Calculated properties

Mn2Ga2S5 (P-3m1, no. 164) was studied in DFT-PBE, where its ΔHf equals -0.6 eV per atom.

Within DFT-r2SCAN, KCuAsO4 (Cc, no. 9) is found to have a ΔHf of -1.4 eV per atom.

LiAlS2 (P41212, no. 92) was studied in DFT-r2SCAN, where its cell volume per atom equals 21 Å3/atom.

CdFeF4 (I41/amd, no. 141) was studied in r²SCAN+U, where its cell volume per atom equals 15 Å3/atom.

NbNiB (P-62m, no. 189) was studied in DFT-r2SCAN, where its ρ_calc equals 8.13 g/cm³, its cohesive energy of the solid equals 6.28 eV per atom and its DOS at EF equals 0.56 per eV per atom.

Within r²SCAN+rVV10, PbC6ClF (P1, no. 1) is found to have a ΔHf of -0.6 eV per atom.

Within DFT-r2SCAN, Cs2HgSnTe4 (I-42m) is found to have a r2SCAN high-frequency relative permittivity of 6.86.

Within DFT-PBE, SrTe (P63/mmc, no. 194) is found to have a ρ_calc of 4.68 g/cm³, a signed distance to the hull of all other phases (positive above) of 29 meV per atom and a cohesive energy of the solid of 3.74 eV per atom. As measured, SrTe (Fm-3m) has a cohesive energy of 165 kcal/mol. As measured, SrTe (rock-salt, Fm-3m) has a density of 4.83 g/cm³.

Within DFT-r2SCAN, CrPt (P63/mmc, no. 194) is found to have a largest local moment of 3.19 μ_B, a magnetization of 0.00 T, a magnitude of the spin polarisation of the Fermi-level density of states of 0.0 % and an energy gain of the FM state over the most stable alternative spin configuration of -497 meV per magnetic atom. Experimentally, CrPt (CuAuI type, P4/mmm) has an ordered moment of 2.24 μB (for Cr, 300 K, atomically ordered).

Cs2AgGaBr6 (I-42m, no. 121) was studied in HSEsol, where its ΔHf equals -1.3 eV per atom.

Within evGW0 from r²SCAN, K2P3 (Fddd) is found to have an evGW0 direct band gap of 2.51 eV.

BaPdP (P213) was studied in DFT-r2SCAN, where its total magnetic moment per atom equals 0.0 μ_B/atom.

Within DFT-r2SCAN, NaAu2Si2 (I4/mmm, no. 139) is found to have a total magnetic moment per atom of 0.0 μ_B/atom.

Na2ZnH4 (I-42d, no. 122) was studied in DFT-PBE, where its ΔHf equals -0.1 eV per atom.

Within HSEsol, BaHgO2 (Pnnm, no. 58) is found to have a total magnetic moment per atom of 0.0 μ_B/atom.

K3Fe2Ge2S8 (P-1) was studied in DFT-r2SCAN, where its ρ_calc equals 2.74 g/cm³, its signed distance to the hull of all other phases (positive above) equals 49 meV per atom, its cohesive energy of the solid equals 3.74 eV per atom and its DOS at EF equals 0.65 per eV per atom.